DFT results

tetragonal HfRb<sub>2</sub>BrI<sub>5</sub> (space group I4mm, No. 107), cell parameters taken from Cs<sub>2</sub>HfBrI<sub>5</sub> / r²SCAN+SOC / calculated energy gap 2.27 eV
tetragonal Hg<sub>2</sub>Ca<sub>3</sub>SrGe<sub>2</sub> (space group P-4m2, No. 115) / SCAN / mixing enthalpy with respect to Fm-3m Sr<sub>2</sub>HgGe and Fm-3m Ca<sub>2</sub>HgGe 7.269 meV/atom
tetragonal TiSi<sub>3</sub>C<sub>4</sub> (space group P-4m2, No. 115) / GLLB-SC (remark: doubtful) / electron band mass 0.40 m0
AlNbO4 (space group F-43m) / r²SCAN+D3(BJ)-ATM (remark: doubtful) / hole eff. mass (directional harmonic avg.) 2.346 m0
trigonal HfLuSbO<sub>6</sub> (space group P312, No. 149) / DD-r²SCANH+SOC / calculated E<sub>g</sub>^dir 6.208 eV
Al4GaP3Se3 (space group Pmm2) / DFT (LDA) / electron band mass 0.39 m0
hexagonal PdRh (space group P-6m2, No. 187) / DFT (PBEsol) / phonon-limited basal-plane resistivity at room temperature 19.22 micro-ohm cm / 300 K lattice-scattering resistivity along c 16.53 micro-ohm cm / total EPC strength λ 0.585 / conduction-electron mean free path at room temperature 3.080 nm
cubic AuNi<sub>4</sub>Yb (space group F-43m, No. 216) / BEEF-vdW / E<sub>form</sub> -0.28 eV/atom
Zn2Cd2SeS2Te (space group Cm) / HISS / hole eff. mass (directional harmonic avg.) 0.348 m0 / mixing enthalpy with respect to Cm Zn<sub>4</sub>SeS<sub>2</sub>Te and Cm Cd<sub>4</sub>SeS<sub>2</sub>Te 3.508 meV/atom
trigonal IrSF (space group P3m1, No. 156), under an applied pressure of 2 GPa / PBEsol+D3(BJ)-ATM+SOC / calculated energy gap 0.69 eV
KBiSe2 (space group R3m) / MACE-MPA-0+D3(BJ) (machine-learned potential) / lowest zone-centre optic mode frequency (negative when imaginary) 71.04 cm-1
α-RuP<sub>4</sub> (space group P2<sub>1</sub>/c, No. 14) / DFT (PBEsol) / volumetric mass density 4.922 g/cm^3 / average distance from each atom to its closest neighbor 2.212 Å / a-axis lattice constant 4.663 Å / cell parameter along the b axis 4.658 Å / c lattice constant 7.084 Å / cell angle beta (conventional cell) 99.43 degrees [measured: density = 4.86 g/cm³ (r (CdP4 type), 298 K, X-ray density)]